NaHCN2 (#57), neutral O_i defect, 40-atom cell, from the pure elements; MACE-MPA-0 (machine-learned potential); defect formation energy: -0.11 eV
ScTi2InC (#123), neutral C_i defect, 30-atom cell, from the pure elements; PBEsol; defect formation energy: -0.47 eV
NaFeGe2O6 (#15), neutral V_O defect (2-fold site), 40-atom cell, from the pure elements; PBEsol (remark: not the ground state); defect formation energy: 3.18 eV
Pb3Sn2S3Se2 (#8), neutral V_Se defect (next to 6 Pb), 30-atom cell, from the pure elements; HSE06; defect formation energy: 2.08 eV
Ge3Si (R-3), neutral Ge vacancy, 64-atom cell, Si-rich; r2SCAN; defect formation energy: 1.58 eV
CaY2SnN (#123), neutral B_i defect, 30-atom cell, from the pure elements; r2SCAN+D3(BJ); defect formation energy: 1.18 eV
Ta2Mo4C3 (#12), neutral Mo_i defect, 27-atom cell, from the pure elements; r2SCAN (remark: doubtful); defect formation energy: 7.81 eV
In2Ga4Te5Se, neutral Ga_In defect (next to 1 Ga, 2 Se and 1 Te) in a sheet, 36-atom cell, from the pure elements; SevenNet-l3i5+D3(BJ) (machine-learned potential); defect formation energy: -0.16 eV